First-principles data

Formula; Symmetry; Case; Theory; Remark; Result
β-Si3N4(0001) with 6.0 NH2/nm² and 6.0 NH/nm²; -; band of the scissor of NH2 bonded to Si (3 modes per cell) at the reacting site after the step N-H* + Hf(MeCp)2Me(OMe) → N-Hf(MeCp)2(OMe)* + CH4, lateral cell size 1.5 nm²; r2SCAN+rVV10; "such values missed their lab check in r2SCAN+rVV10; the product may have lower forms"; "intensity-weighted ⟨ν̃_harm⟩ 1524 cm-1; harmonic band position after H → D exchange 1135 cm-1"
bixbyite In2O3; Ia-3; C on O's site next to Mo on In's site, charge +1, C1 symmetry, local vibrational mode: the only one, mainly a stretch of Mo-C; HSE06 at r2SCAN's lattice; its lab check passed, but had no case like this; mode frequency (harmonic) 1030 cm-1
gaseous CoBr2⁺; -; quintet, cation of: cobalt dibromide; ωB97X-D3(BJ); a ground state's spin is unsure; "harm. freq. (mode 1/4, ascending) 39 cm-1; harm. freq. (mode 2/4, ascending) 41 cm-1; harm. freq. (mode 3/4, ascending) 215 cm-1; harm. freq. (mode 4/4, ascending) 398 cm-1"
a-SiO2 surface at a coverage of 4.1 OH/nm²; -; gain peak (mostly the antisymmetric C-H stretch of CH3 bonded to C) in the infrared difference spectrum (after less before, reacting groups only, field normal to the surface, 20 cm-1 line width) of the step O-H* + Hf(NEtMe)4 → O-Hf(NEtMe)3* + HNEtMe, lateral cell size 1.5 nm²; r2SCAN+rVV10; "such values missed their lab check in r2SCAN+rVV10; one small patch, and a learned potential made the glass; the product may have lower forms"; harmonic normal-mode frequency 3097 cm-1
gaseous ZrCl(OH); -; name: chloro(hydroxo)zirconium; ωB97X-D3(BJ); a ground state's spin is unsure; "harm. freq. (mode 1/6, ascending) 67 cm-1; harm. freq. (mode 2/6, ascending) 376 cm-1; harm. freq. (mode 3/6, ascending) 411 cm-1; harm. freq. (mode 4/6, ascending) 429 cm-1; harm. freq. (mode 5/6, ascending) 696 cm-1; harm. freq. (mode 6/6, ascending) 3984 cm-1"
adsorbate-free Ru(0001); -; band of the Mo-O stretch of O bonded to Mo and Ru (one mode per cell) at the reacting site after the step MoO2Cl2 → MoOCl2* + O*, lateral cell size 1.0 nm²; rev-vdW-DF2; "such values missed their lab check in r2SCAN+rVV10; the product may have lower forms"; harmonic normal-mode frequency 778 cm-1
(0001)-oriented α-Al2O3 with a hydroxylated surface (15.3 bridging OH sites/nm²); -; "band of the C-C stretch of CH bonded to two C and Hf (mixed with the C-C stretch of CH bonded to two C; bend of CH bonded to two C and Hf; the 3rd highest in wavenumber of 4 such; one mode per cell) at the reacting site after the step O-H* + Hf(MeCp)2Me(OMe) → O-Hf(MeCp)2(OMe)* + CH4, lateral cell size 1.4 nm²"; r2SCAN+rVV10; "such values missed their lab check in r2SCAN+rVV10; the product may have lower forms"; harmonic normal-mode frequency 1355 cm-1
gaseous BiI2⁺; -; singlet, cation of: bismuth diiodide; ωB97X-D3(BJ); -; "harm. freq. (mode 1/3, ascending) 66 cm-1; harm. freq. (mode 2/3, ascending) 226 cm-1; harm. freq. (mode 3/3, ascending) 227 cm-1"
clean Si(111)-2×2 with adatoms; -; band of the Si-H stretch of SiH bonded to four Si (one mode per cell) at the reacting site after the step BH3(g) → BH2* + H* (at an adatom and the nearest rest atom (bare Si and bare Si)), lateral cell size 1.5 nm²; PBEsol; the product may have lower forms; harmonic normal-mode frequency 2058 cm-1
HfZrO4; Pc; interstitial H, polar orthorhombic phase, Hf and Zr in alternate (001) planes, charge -1, C1 symmetry, local vibrational mode: the 3rd highest of 3; r2SCAN; -; "mode frequency (harmonic) 1104 cm-1; vibrational wavenumber in the harmonic approximation using a cell with 96 sites and a single k point 1108 cm-1; harmonic wavenumber with deuterium substituted for the hydrogen atom of the defect 831 cm-1"
4H-SiC; -; interstitial C adjacent to interstitial C (C_i–C_i), 4H polytype, charge 0, Cs symmetry, local vibrational mode: the 3rd highest of 7, mainly a stretch of C-C; RPBE at r2SCAN's lattice; -; mode frequency (harmonic) 1312 cm-1
gaseous TiF(OH)⁺; -; doublet, cation of: fluoro(hydroxo)titanium; ωB97X-D3(BJ); -; "harm. freq. (mode 1/6, ascending) 132 cm-1; harm. freq. (mode 2/6, ascending) 496 cm-1; harm. freq. (mode 3/6, ascending) 504 cm-1; harm. freq. (mode 4/6, ascending) 786 cm-1; harm. freq. (mode 5/6, ascending) 901 cm-1; harm. freq. (mode 6/6, ascending) 3852 cm-1"